Calculated properties

Crystal & Symmetry & Case & Method & Remark & Lowest zone-center optical phonon frequency (negative if imaginary) [1/cm] \\
\hline
trigonal ordered Cd$_{0.875}$Hg$_{0.125}$Se$_{0.875}$Te$_{0.125}$ & P3m1 & - & PET-OMat-S (machine-learned potential) & - & 16.05 \\
hexagonal Co1 Cu1 Sb3 & P6$_3$mc & - & MACE-MPA-0 (machine-learned potential) & - & 38.76 \\
tetragonal Sr1 Zn6 & P4/mmm & - & PET-OMat-S (machine-learned potential) & - & 27.29 \\
monoclinic C$_{28}$H$_{16}$S$_2$ & P2$_1$/c & at 1.5 GPa & rVV10 & - & 16.72 \\
trigonal Hg2 S5 Se1 Zn4 & P3m1 & - & PET-OMat-S (machine-learned potential) & - & 16.94 \\
monoclinic Al2 N4 Ta1 Zr1 & P2/m & - & SevenNet-0 (machine-learned potential) & - & 125.1 \\
rhombohedral Ga2 In2 N1 Sb3 & R$\bar{3}$m & - & PBEsol & - & 39.34 \\
triclinic C$_{17}$H$_{10}$FN$_3$O$_2$ & P$\bar{1}$ & at 1.5 GPa & PET-OMat-S+D3(BJ) (machine-learned potential) & - & 38.04 \\
Mg3Be2Se2Te3 & Imm2 & - & r2SCAN & - & 32.84 \\
Ta2Pt & I4/mmm & - & EAM (force field) & doubtful: it relaxed to a cell whose proportions differ from the given one's by over 8% & 56.29 \\
ScSeTe & P-1 & - & LDA & - & 57.21 \\
TaCrAl6 & P4/mmm & - & PET-OMat-S (machine-learned potential) & - & 126.2 \\
orthorhombic Al1 Co1 Ti3 W1 & Amm2 & - & EAM (force field) & - & 52.39 \\
Ni4AgSn & C2/m & - & SevenNet-0 (machine-learned potential) & - & 70.60 \\
CdHgSeTe & R3m & - & PET-OMat-S+D3(BJ) (machine-learned potential) & - & 14.06 \\
hexagonal Ag2 Ba1 Ga3 & P6/mmm & - & PET-OMAD-S (machine-learned potential) & - & 55.29 \\
alpha-krypton difluoride & - & at 4 GPa & HSE06+D3 & - & 180.0 \\
tetragonal Ge3 Pb1 & P$\bar{4}$m2 & - & LDA & - & 41.91 \\
monoclinic Ag1 Ba1 Cr1 Te3 & P2$_1$/m & spins ferromagnetic & PBEsol & - & 38.35 \\
rhombohedral Cu6 Ga1 & R$\bar{3}$m & - & MACE-MPA-0 (machine-learned potential) & - & 87.01 \\
tetragonal ordered GaP$_{0.4}$As$_{0.2}$Sb$_{0.4}$ & I$\bar{4}$m2 & - & PBEsol & - & 41.98 \\
rhombohedral Al4 Cu1 Ni2 & R3m & - & EAM (force field) & doubtful: it relaxed to a cell whose proportions differ from the given one's by over 8% & 47.78 \\
tetragonal Ge1 Ni9 Sb2 & P4/mmm & - & PBEsol & - & 87.30 \\
orthorhombic As2 Ga1 P1 Sb2 & Imm2 & on the lattice of In2GaPAs2 & PBEsol & - & -43.51 \\
rhombohedral ordered Hg$_{0.4}$Cd$_{0.6}$Se$_{0.6}$Te$_{0.4}$ & R3m & - & PET-OMat-S (machine-learned potential) & - & 18.27 \\
hexagonal ordered Si$_{0.5}$Sn$_{0.5}$ & P6$_3$mc & - & vdW-DF-cx & - & 43.86 \\
monoclinic Fe3 Pt1 & P2/m & - & BEEF-vdW & - & 89.22 \\
hexagonal Lu1 Te2 Tl1 & P6$_3$/mmc & - & MACE-MPA-0 (machine-learned potential) & - & 24.48 \\
cinnabar-type HgSe & P3221 & - & PET-MAD-S 1.6+D3(BJ) (machine-learned potential) & - & 32.36 \\
monoclinic Cu1 In1 S8 W2 & C2/c & - & PET-MAD-S 1.6 (machine-learned potential) & - & 50.53 \\
tetragonal Co2 Pt1 W1 & P4/mmm & - & PBEsol & - & 40.88 \\
tetragonal Cs3 Mn1 O4 & I$\bar{4}$2m & - & MACE-MPA-0+D3(BJ) (machine-learned potential) & - & -42.68 \\